Calculated properties

r²SCAN+rVV10 gives polar orthorhombic (Pca21) Hf0.5Zr0.5O2 with S on 3.12% of the anion sites (at zero stress, single quasirandom Hf$_{16}$Zr$_{16}$O$_{62}$S$_2$ supercell without domain walls, tensor axes: 1 long axis, 3 along P (P = 0 in fluorite)) (remark: not checked against measurements) a C$_{11}$ of 386 GPa, a C$_{22}$ of 369 GPa, a C$_{33}$ of 351 GPa, a C$_{23}$ of 127 GPa, a C$_{13}$ of 111 GPa and a C$_{12}$ of 162 GPa.
HSE06 gives (Mg, Hf)-codoped w-GaN with Mg on 8.33% and Hf on 8.33% of cation sites (zero external stress, random alloy modelled by one Ga$_{40}$Mg$_4$Hf$_4$N$_{48}$ SQS, no domain walls) (remark: not checked against measurements) a C$_{11}$ of 327 GPa, a C$_{12}$ of 133 GPa, a C$_{13}$ of 105 GPa, a C$_{33}$ of 321 GPa and a C$_{44}$ of 90 GPa.
r²SCAN+rVV10 gives (Ca, Zr)-codoped w-AlN with Ca on 16.7% and Zr on 16.7% of cation sites ((0001)-oriented film at +2% biaxial strain, single Al$_{32}$Ca$_8$Zr$_8$N$_{48}$ special quasirandom structure, monodomain) (remark: not checked against measurements) a C$_{11}$ of 252 GPa, a C$_{12}$ of 120 GPa, a C$_{13}$ of 109 GPa, a C$_{33}$ of 187 GPa and a C$_{44}$ of 92 GPa.
r2SCAN gives (Zn, Ge)-codoped w-GaN with Zn on 16.7% and Ge on 16.7% of cation sites (zero external stress, random alloy modelled by one Ga$_{32}$Zn$_8$Ge$_8$N$_{48}$ SQS, no domain walls) (remark: not checked against measurements) a C$_{11}$ of 340 GPa, a C$_{12}$ of 127 GPa, a C$_{13}$ of 93 GPa, a C$_{33}$ of 376 GPa and a C$_{44}$ of 91 GPa.
r2SCAN predicts that Ti-doped wurtzite GaN with Ti on 12.5% of cation sites and charge-compensating vacancies on 4.17% of cation sites (zero external stress, random alloy modelled by one Ga$_{40}$Ti$_6$N$_{48}$ SQS, no domain walls) (remark: not checked against measurements) has a C$_{11}$ of 314 GPa, a C$_{12}$ of 126 GPa, a C$_{13}$ of 98 GPa, a C$_{33}$ of 318 GPa and a C$_{44}$ of 83 GPa.
LDA gives (Mg, Zr)-codoped w-Al$_{0.75}$Sc$_{0.25}$N with Mg on 2.08% and Zr on 2.08% of cation sites (zero external stress, random alloy modelled by one Al$_{34}$Sc$_{12}$ZrMgN$_{48}$ SQS, no domain walls) (remark: not checked against measurements) a C$_{11}$ of 318 GPa, a C$_{12}$ of 154 GPa, a C$_{13}$ of 136 GPa, a C$_{33}$ of 222 GPa and a C$_{44}$ of 100 GPa.
LDA predicts that w-GaN:Sc with Sc at 33.3% of cation sites, located in every other (0001) cation plane (fully relaxed Ga$_{32}$Sc$_{16}$N$_{48}$ supercell, single-domain) (remark: not checked against measurements) has a C$_{11}$ of 292 GPa, a C$_{12}$ of 135 GPa, a C$_{13}$ of 125 GPa, a C$_{33}$ of 262 GPa and a C$_{44}$ of 65 GPa.
PBEsol predicts that GaN (wurtzite), Sc content 50% of cation sites ((0001)-oriented film at -2% biaxial strain, single Ga$_{24}$Sc$_{24}$N$_{48}$ special quasirandom structure, monodomain) (remark: not checked against measurements) has a C$_{11}$ of 263 GPa, a C$_{12}$ of 151 GPa, a C$_{13}$ of 131 GPa, a C$_{33}$ of 194 GPa and a C$_{44}$ of 64 GPa.
HSE06 predicts that wurtzite AlN in which Ti replaces 8.33% of the cations and C replaces 8.33% of the anions (zero external stress, random alloy modelled by one Al$_{44}$Ti$_4$C$_4$N$_{44}$ SQS, no domain walls) (remark: not checked against measurements) has a C$_{11}$ of 385 GPa, a C$_{12}$ of 145 GPa, a C$_{13}$ of 119 GPa, a C$_{33}$ of 328 GPa and a C$_{44}$ of 118 GPa.
PBEsol predicts that GaN (wurtzite), La content 33.3% of cation sites ((0001)-oriented film at +1% biaxial strain, single Ga$_{32}$La$_{16}$N$_{48}$ special quasirandom structure, monodomain) (remark: not checked against measurements) has a C$_{11}$ of 166 GPa, a C$_{12}$ of 94 GPa, a C$_{13}$ of 94 GPa, a C$_{33}$ of 189 GPa and a C$_{44}$ of 37 GPa.
LDA gives Al$_{0.67}$Sc$_{0.33}$N (wurtzite), Gd content 8.33% of cation sites (zero external stress, random alloy modelled by one Al$_{28}$Sc$_{16}$Gd$_4$N$_{48}$ SQS, no domain walls) (remark: not checked against measurements) a C$_{11}$ of 272 GPa, a C$_{12}$ of 154 GPa, a C$_{13}$ of 138 GPa, a C$_{33}$ of 184 GPa and a C$_{44}$ of 92 GPa.
r2SCAN gives wurtzite AlN with Ca on 8.33% of the cation sites and Si on 8.33% of the cation sites (stress-free, one quasi-random Al40Ca4Si4N48 cell, single domain) (remark: not checked against measurements) a C$_{11}$ of 354 GPa, a C$_{12}$ of 129 GPa, a C$_{13}$ of 109 GPa, a C$_{33}$ of 332 GPa and a C$_{44}$ of 105 GPa.
r²SCAN+rVV10 gives Ca/Mo co-substituted Pca2₁ HfO$_2$ (Ca on 6.25% of cation sites, Mo on 6.25% of cation sites) (at zero stress, single quasirandom Hf$_{28}$Ca$_2$Mo$_2$O$_{64}$ supercell without domain walls, tensor axes: 1 long axis, 3 along P (P = 0 in fluorite)) (remark: not checked against measurements) a C$_{11}$ of 350 GPa, a C$_{22}$ of 382 GPa, a C$_{33}$ of 375 GPa, a C$_{23}$ of 123 GPa, a C$_{13}$ of 102 GPa and a C$_{12}$ of 131 GPa.
LDA predicts that wurtzite GaN with Lu on 16.7% of the cation sites ((0001) film at -3% biaxial strain, one quasi-random Ga40Lu8N48 cell, single domain) (remark: not checked against measurements) has a C$_{11}$ of 338 GPa, a C$_{12}$ of 171 GPa, a C$_{13}$ of 133 GPa, a C$_{33}$ of 364 GPa and a C$_{44}$ of 67 GPa.
r²SCAN+rVV10 predicts that (Zn, Hf)-codoped w-AlN with Zn on 16.7% and Hf on 16.7% of cation sites ((0001)-oriented film at +1% biaxial strain, single Al$_{32}$Zn$_8$Hf$_8$N$_{48}$ special quasirandom structure, monodomain) (remark: not checked against measurements) has a C$_{11}$ of 310 GPa, a C$_{12}$ of 135 GPa, a C$_{13}$ of 122 GPa, a C$_{33}$ of 242 GPa and a C$_{44}$ of 100 GPa.
r²SCAN+rVV10 gives Ti-substituted Pca2₁ ZrO$_2$, 12.5% of cation sites (at zero stress, single quasirandom Zr$_{28}$Ti$_4$O$_{64}$ supercell without domain walls, tensor axes: 1 long axis, 3 along P (P = 0 in fluorite)) (remark: not checked against measurements) a C$_{11}$ of 249 GPa, a C$_{22}$ of 353 GPa, a C$_{33}$ of 346 GPa, a C$_{23}$ of 96 GPa, a C$_{13}$ of 44 GPa and a C$_{12}$ of 79 GPa.
PBEsol predicts that Ba-substituted polar orthorhombic Hf$_{0.75}$Zr$_{0.25}$O$_2$ with Ba on 3.12% of cation sites and 1.56% of the O sites vacant to compensate it (at zero stress, single quasirandom Hf$_{23}$Zr$_8$BaO$_{63}$ supercell without domain walls, tensor axes: 1 long axis, 3 along P (P = 0 in fluorite)) (remark: not checked against measurements) has a C$_{11}$ of 364 GPa, a C$_{22}$ of 356 GPa, a C$_{33}$ of 358 GPa, a C$_{23}$ of 118 GPa, a C$_{13}$ of 110 GPa and a C$_{12}$ of 138 GPa.
r²SCAN+rVV10 gives polar orthorhombic (Pca21) Hf0.5Zr0.5O2 with Ca on 3.12% of the cation sites and compensating vacancies on 1.56% of the O sites ((111) film at -3% biaxial strain, one quasi-random Zr16Hf15CaO63 cell, single domain, axis 1 the long one and 3 along the polarization as counted from fluorite) (remark: not checked against measurements) a C$_{11}$ of 434 GPa, a C$_{22}$ of 405 GPa, a C$_{33}$ of 382 GPa, a C$_{23}$ of 135 GPa, a C$_{13}$ of 149 GPa and a C$_{12}$ of 186 GPa.
LDA predicts that wurtzite Al0.75Sc0.25N with Hf on 6.25% of the cation sites and compensating vacancies on 2.08% of the cation sites ((0001) film at -1% biaxial strain, one quasi-random Al32Sc12Hf3N48 cell, single domain) (remark: not checked against measurements) has a C$_{11}$ of 309 GPa, a C$_{12}$ of 167 GPa, a C$_{13}$ of 136 GPa, a C$_{33}$ of 218 GPa and a C$_{44}$ of 98 GPa.
r²SCAN+rVV10 predicts that Y/Nb co-substituted Pca2₁ HfO$_2$ (Y on 6.25% of cation sites, Nb on 6.25% of cation sites) ((001)-oriented film, ε = -2% (biaxial), one Hf$_{28}$Y$_2$Nb$_2$O$_{64}$ special quasirandom structure, monodomain, x1 along the long cell axis, x3 along P referenced to fluorite) (remark: not checked against measurements) has a C$_{11}$ of 467 GPa, a C$_{22}$ of 418 GPa, a C$_{33}$ of 426 GPa, a C$_{23}$ of 154 GPa, a C$_{13}$ of 146 GPa and a C$_{12}$ of 203 GPa.
LDA gives ZnO (wurtzite), Cd content 25% of cation sites ((0001)-oriented film at -2% biaxial strain, single Zn$_{36}$Cd$_{12}$O$_{48}$ special quasirandom structure, monodomain) (remark: not checked against measurements; the gap is narrow, which makes responses unsure) a C$_{11}$ of 194 GPa, a C$_{12}$ of 134 GPa, a C$_{13}$ of 128 GPa, a C$_{33}$ of 241 GPa and a C$_{44}$ of 27 GPa.
PBEsol gives Co-substituted polar orthorhombic Hf$_{0.5}$Zr$_{0.5}$O$_2$ with Co on 6.25% of cation sites and 3.12% of the O sites vacant to compensate it (at zero stress, single quasirandom Hf$_{15}$Zr$_{15}$Co$_2$O$_{62}$ supercell without domain walls, tensor axes: 1 long axis, 3 along P (P = 0 in fluorite)) (remark: not checked against measurements; the gap is narrow, which makes responses unsure) a C$_{11}$ of 346 GPa, a C$_{22}$ of 358 GPa, a C$_{33}$ of 368 GPa, a C$_{23}$ of 128 GPa, a C$_{13}$ of 116 GPa and a C$_{12}$ of 141 GPa.
HSE06 predicts that orthorhombic Pca2_1 ZrO$_2$ doped with Si on 6.25% of the cation sites, with uncompensated vacancies on 1.56% of the O sites (at zero stress, single quasirandom Zr$_{30}$Si$_2$O$_{63}$ supercell without domain walls, tensor axes: 1 long axis, 3 along P (P = 0 in fluorite)) (remark: not checked against measurements) has a C$_{11}$ of 290 GPa, a C$_{22}$ of 371 GPa, a C$_{33}$ of 371 GPa, a C$_{23}$ of 124 GPa, a C$_{13}$ of 86 GPa and a C$_{12}$ of 110 GPa.
r2SCAN predicts that Sr-substituted polar orthorhombic Hf$_{0.5}$Zr$_{0.5}$O$_2$ with Sr on 6.25% of cation sites and 3.12% of the O sites vacant to compensate it ((111)-oriented film, ε = 0% (biaxial), one Hf$_{15}$Zr$_{15}$Sr$_2$O$_{62}$ special quasirandom structure, monodomain, x1 along the long cell axis, x3 along P referenced to fluorite) (remark: not checked against measurements) has a C$_{11}$ of 338 GPa, a C$_{22}$ of 348 GPa, a C$_{33}$ of 356 GPa, a C$_{23}$ of 115 GPa, a C$_{13}$ of 105 GPa and a C$_{12}$ of 130 GPa.
r²SCAN+rVV10 predicts that Y-substituted polar orthorhombic Hf$_{0.25}$Zr$_{0.75}$O$_2$ with Y on 12.5% of cation sites and 3.12% of the O sites vacant to compensate it (at zero stress, single quasirandom Zr$_{21}$Hf$_7$Y$_4$O$_{62}$ supercell without domain walls, tensor axes: 1 long axis, 3 along P (P = 0 in fluorite)) (remark: not checked against measurements; a more distorted form of the stress-free polar phase is lower) has a C$_{11}$ of 344 GPa, a C$_{22}$ of 382 GPa, a C$_{33}$ of 368 GPa, a C$_{23}$ of 133 GPa, a C$_{13}$ of 114 GPa and a C$_{12}$ of 146 GPa.
LDA predicts that La-substituted polar orthorhombic Hf$_{0.5}$Zr$_{0.5}$O$_2$ with La on 12.5% of cation sites and 3.12% of the O sites vacant to compensate it ((001)-oriented film, ε = 0% (biaxial), one Hf$_{14}$Zr$_{14}$La$_4$O$_{62}$ special quasirandom structure, monodomain, x1 along the long cell axis, x3 along P referenced to fluorite) (remark: not checked against measurements; the polar phase is strongly distorted) has a C$_{11}$ of 316 GPa, a C$_{22}$ of 363 GPa, a C$_{33}$ of 385 GPa, a C$_{23}$ of 141 GPa, a C$_{13}$ of 130 GPa and a C$_{12}$ of 142 GPa.
LDA predicts that polar orthorhombic (Pca21) HfO2 with Sr on 6.25% of the cation sites and compensating vacancies on 3.12% of the O sites ((001) film at -2% biaxial strain, one quasi-random Hf30Sr2O62 cell, single domain, axis 1 the long one and 3 along the polarization as counted from fluorite) (remark: not checked against measurements) has a C$_{11}$ of 424 GPa, a C$_{22}$ of 351 GPa, a C$_{33}$ of 390 GPa, a C$_{23}$ of 138 GPa, a C$_{13}$ of 149 GPa and a C$_{12}$ of 188 GPa.
HSE06 predicts that Dy-substituted polar orthorhombic HfO$_2$ with Dy on 18.8% of cation sites and 4.69% of the O sites vacant to compensate it (at zero stress, single quasirandom Hf$_{26}$Dy$_6$O$_{61}$ supercell without domain walls, tensor axes: 1 long axis, 3 along P (P = 0 in fluorite)) (remark: not checked against measurements; the polar phase is strongly distorted) has a C$_{11}$ of 336 GPa, a C$_{22}$ of 398 GPa, a C$_{33}$ of 397 GPa, a C$_{23}$ of 130 GPa, a C$_{13}$ of 107 GPa and a C$_{12}$ of 119 GPa.
HSE06 gives orthorhombic Pca2_1 Hf$_{0.5}$Zr$_{0.5}$O$_2$ with Al and Ga on 6.25% and 6.25% of the cation sites and compensating V_O on 3.12% of the O sites (at zero stress, single quasirandom Hf$_{14}$Zr$_{14}$Al$_2$Ga$_2$O$_{62}$ supercell without domain walls, tensor axes: 1 long axis, 3 along P (P = 0 in fluorite)) (remark: not checked against measurements; the polar phase is strongly distorted) a C$_{11}$ of 281 GPa, a C$_{22}$ of 370 GPa, a C$_{33}$ of 366 GPa, a C$_{23}$ of 125 GPa, a C$_{13}$ of 75 GPa and a C$_{12}$ of 111 GPa.
PBEsol gives polar orthorhombic (Pca21) Hf0.5Zr0.5O2 with Ti on 6.25% of the cation sites ((111) film at -2% biaxial strain, one quasi-random Hf15Zr15Ti2O64 cell, single domain, axis 1 the long one and 3 along the polarization as counted from fluorite) (remark: not checked against measurements) a C$_{11}$ of 415 GPa, a C$_{22}$ of 396 GPa, a C$_{33}$ of 373 GPa, a C$_{23}$ of 134 GPa, a C$_{13}$ of 130 GPa and a C$_{12}$ of 173 GPa.
PBEsol predicts that wurtzite AlN in which Be replaces 4.17% of the cations and O replaces 4.17% of the anions (zero external stress, random alloy modelled by one Al$_{46}$Be$_2$N$_{46}$O$_2$ SQS, no domain walls) (remark: not checked against measurements) has a C$_{11}$ of 362 GPa, a C$_{12}$ of 129 GPa, a C$_{13}$ of 104 GPa, a C$_{33}$ of 349 GPa and a C$_{44}$ of 109 GPa.
LDA gives wurtzite Ga0.75Sc0.25N with Y on 8.33% of the cation sites (stress-free, one quasi-random Ga32Sc12Y4N48 cell, single domain) (remark: not checked against measurements) a C$_{11}$ of 273 GPa, a C$_{12}$ of 148 GPa, a C$_{13}$ of 125 GPa, a C$_{33}$ of 222 GPa and a C$_{44}$ of 73 GPa.